Crystal, Space group, Case, Functional, Remark, Result
A-La2O3, -, N_{O}-Al_{La}, hybrid DFT (HSE06), -, metastable trap level Et − Ev (+1/0) 2.41 eV; metastable trap depth Ec − Et (+1/0) 2.89 eV; metastable trap level Et − Ev (0/−1) 2.17 eV; metastable trap depth Ec − Et (0/−1) 3.13 eV
Mg3BiN, Pm-3m, Bi_{N} defect, r2SCAN with HSE06 band edges, -, "zero-phonon energy for electron capture at a centre of charge +1 1.03 eV; dFC (electron capture, initial charge state +1) 0.28 eV; average vibrational quantum for electron capture by a centre of charge +1 32 meV; lower bound on the Huang–Rhys factor S for electron capture in charge state +1 8.8; classical nonradiative multiphonon (NMP) barrier for electron capture in charge state +1 0.50 eV; emission peak energy for radiative electron capture in charge state +1 0.75 eV"
Zn3Mn3O8(2 0 -1), C2/m, "a half layer of Zn termination above Zn and O, from the bulk band edges", hybrid DFT (HSE06), -, ionization energy 4.54 eV
Au4SnSb3(1 1 1), Pm-3m, Sb (out of SnSb3) termination above 3 Au (out of 4 Au) and SnSb3, DFT (r2SCAN), -, WF 4.70 eV
Sc0.1Y0.9VO4, I41/a, random solid solution, hybrid DFT (HSE06), -, theoretical energy gap 4.30 eV
CuAlTeS, #9, "holmium on the copper site, in the growth that favours it most", r2SCAN with HSE06 band edges, -, defect formation energy with EF halfway between the VBM and CBM 3.09 eV
PdGeS3, C2/m, "F_{S} defect, 4i site at (0.13, 0, 0.97), under the growth conditions most favorable for the defect", r2SCAN+rVV10 with HSE06 band edges, -, formation energy E_f of the defect with charge +1 for a Fermi level at the top of the valence band 0.17 eV; formation energy E_f of the defect with charge 0 for a Fermi level at the top of the valence band 1.58 eV; formation energy E_f of the defect with charge -1 for a Fermi level at the top of the valence band 3.11 eV
MgAl2H8, P-3m1, -, r2SCAN+rVV10, -, layer thickness d (between outermost atomic centres) 6.74 Å; monolayer strain on release from the crystal -0.2 %; interlayer distance in the bulk crystal 5.72 Å; minimum interlayer atom–atom distance 2.89 Å
Te2SeO7, Pmn21, "Mn_{Te} defect, in equilibrium with the host's decomposition products", r2SCAN+rVV10 with HSE06 band edges, further charges may be stable, formation energy E_f of the defect with charge +3 for a Fermi level at the top of the valence band 1.82 eV; formation energy E_f of the defect with charge +2 for a Fermi level at the top of the valence band 1.58 eV; formation energy E_f of the defect with charge 0 for a Fermi level at the top of the valence band 1.53 eV; formation energy E_f of the defect with charge -1 for a Fermi level at the top of the valence band 3.48 eV; formation energy E_f of the defect with charge -2 for a Fermi level at the top of the valence band 5.91 eV; formation energy E_f of the defect with charge -3 for a Fermi level at the top of the valence band 9.14 eV
Sc4MgPd5(1 1 0), P4/mmm, Sc4MgPd5 termination above Sc4MgPd5, DFT (r2SCAN), -, specific surface energy 1.26 J/m^2
Ga2GeO5, Cmcm, "V_{Ge} defect, optimal growth conditions for forming the defect", r2SCAN with HSE06 band edges, -, defect formation energy with EF halfway between the VBM and CBM 4.88 eV
La3AlCrS7(0 0 1), P21, S termination above S and La, DFT (r2SCAN), -, Δz of surface S (positive away from the slab center) -0.18 Å